Calculated properties

β-gallium oxide, complex of a Zr substitutional on Ga and a Li substitutional on Ga, lowest-energy structure taken separately for each charge by DD-r2SCAN (remark: the supercell may bias an open shell's anisotropy; not checked against measurements) => strain derivative of the defect formation energy, dE_f/dε, for biaxial tension in the (001) plane, q = +1, EF at the VBM -200 meV/%, rate of change of formation energy with axial tensile strain, stress applied along [100] only, charge +1, electron chemical potential at the valence band maximum -62 meV/%
α-quartz GeO2 (P3121), N on O's site next to Y on Ge's site, charge 0, spin 1, about C1 symmetry, nucleus: Y with 5 O at 2.04 to 2.84 Å and 1 N at 2.56 Å, part of the defect, 2.56 Å from the atom with the most spin by r2SCAN on HSE06 geometries => ∫(ρ↑ − ρ↓) dV over the atom's Voronoi cell -0.007 electrons
Si dangling bond with three N back-bonds plus an added H atom near the interface between Si3N4 and GaN(1-100), depth in a-Si3N4 = 4.5 Å, relative to interface 1 by HISS (remark: one site in one model; a lower structure may be missing; not checked against measurements) => detachment energy of hydrogen as a free atom, with the charge state staying at +1 1.50 eV, detachment energy of hydrogen as a free atom, with the charge state staying at 0 3.93 eV, energy cost of removing the bound H as a free atom with the Fermi energy at the valence band edge Ev of GaN 2.70 eV, binding energy relative to an isolated H atom with the Fermi level at midgap of GaN (positive = bound) 2.36 eV, H binding energy Eb (free-atom reference, positive if bound, EF at the GaN CBM) 3.65 eV
bond-breaking step RuCl2(CO)3* → RuCl(CO)3* + Cl* on silicon-precovered ruthenium (0001), 11.8 Si nm⁻², periodic surface cell of 1.02 square nanometres by harmonic transition-state theory on optB88-vdW//rev-vdW-DF2 (remark: the same calculation in rev-vdW-DF2 missed its lab check on clean surfaces' barriers; the surface itself rearranges; an adsorbed state may be short-lived; it may split as it lands; the layer has a lower arrangement that the search missed; an earlier saddle may be higher; may be too fast, as any rise to the separated fragments isn't counted) => base-10 logarithm of the forward reaction rate constant in s⁻¹ at 200 °C 11.2, base-10 logarithm of the forward reaction rate constant in s⁻¹ at 300 °C 11.5, base-10 logarithm of the forward reaction rate constant in s⁻¹ at 400 °C 11.7